Calculated properties

Ta3CuAu2Zn6 [#65] was studied in HSE06 hybrid DFT, where its density of electronic states g(E) within roughly 0.4 eV on either side of the Fermi level equals 0.301 states/eV per atom and its enthalpy of mixing ΔH_mix from the P4/mmm end members TaCuZn2 and TaAuZn2 equals -9.452 meV/atom.
Within DFT (PBEsol), BaAg3Sb2 [#2] is found to have a density of electronic states g(E) within roughly 0.4 eV on either side of the Fermi level of 0.240 states/eV per atom.
Within r2SCAN+rVV10, an O substitutional on S (OS) in cobalt sulfarsenide [#31] (1 in every 8 substituted) is found to have a density of electronic states g(E) within roughly 0.4 eV on either side of the Fermi level of 0.076 states/eV per atom.
NiV2Se6 [#12] was studied in DFT-LDA, where its density of electronic states g(E) within roughly 0.4 eV on either side of the Fermi level equals 0.367 states/eV per atom.
A neutral Se vacancy (site 1 of 5) in Zr4SnSe5Te5 [P3m1] (45-atom cell) was studied in r2SCAN+D3(BJ)-ATM, where its density of electronic states g(E) within roughly 0.4 eV on either side of the Fermi level equals 0.328 states/eV per atom.
Within r2SCAN meta-GGA, a Nb substitutional on W (NbW) in WSnS4 [#8] (1 in every 6 substituted) is found to have a density of electronic states g(E) within roughly 0.4 eV on either side of the Fermi level of 0.305 states/eV per atom.
Within TM, an O substitutional on N (ON) (site 2 of 2) in Zr4InN3 [#194] (1 in every 18 substituted) is found to have a density of electronic states g(E) within roughly 0.4 eV on either side of the Fermi level of 0.323 states/eV per atom.
Within r2SCAN+rVV10, MnSnSe4 [#2] is found to have a density of electronic states g(E) within roughly 0.4 eV on either side of the Fermi level of 0.233 states/eV per atom, a spin polarisation in the vicinity of the Fermi level of 33.52 %, a Voigt–Reuss–Hill shear modulus of 17.83 GPa, an isotropic Young's modulus in the Voigt–Reuss–Hill (VRH) scheme of 45.54 GPa, a largest atomic spin magnetic moment of 3.439 μB and a VRH Poisson's ratio of 0.277.